With rev-vdW-DF2, we obtain for adsorbed NO on the N/Ti-terminated (100) surface of TiN (slab cell with a surface area of 1.07 nm²) (remark: a forced packing, past saturation) a work function at an adsorbate density of 17.7 nm⁻² of 6.21 eV and an average QTAIM (Bader) charge per adsorbate at 17.7 nm⁻² of -0.36 e. With binary-encounter-Bethe (BEB) theory on Hartree-Fock orbitals with an ωB97M-V threshold, we obtain for gaseous PH2(OtBu) (name: (tert-butoxy)phosphine) (remark: not checked against measurements) a total electron-impact ionization cross section at 10 eV of 0.0988 Å², a total electron-impact ionization cross section at 12 eV of 0.500 Å², a total electron-impact ionization cross section at 15 eV of 1.64 Å², a total electron-impact ionization cross section at 20 eV of 4.91 Å², a total electron-impact ionization cross section at 30 eV of 10.1 Å² and a total electron-impact ionization cross section at 50 eV of 14.5 Å². Calculations on the model's only Ti atom bonded to three N and two O in the electrode in a stack of orthorhombic Hf0.5Zr0.5O2 capacitor with TiN(111) electrodes and an excess of 5.6 oxygen atoms per nm² with PBEsol on r2SCAN geometries (remark: atoms' shifts narrowly missed their lab check; one small model of the interface; the oxide has a head-to-head domain wall) yield a frozen-orbital (initial-state) Ti 2p binding-energy shift w.r.t. the average in the interior of the electrode of -0.32 eV. Calculations on AlMe2Cl on clean AlN(10-10) (coverage 1.08 per nm², reacted: split into AlCH3Cl (on Al and N) and CH3 (on Al), 1 Al-C bond opened) with HSE06-D3//r2SCAN+rVV10 (remark: not checked against measurements; counts from the monomer, though the vapour can be largely dimers; other products may be lower) yield a ΔE_ads, reactive, from the gas phase (exothermic < 0) of -4.07 eV.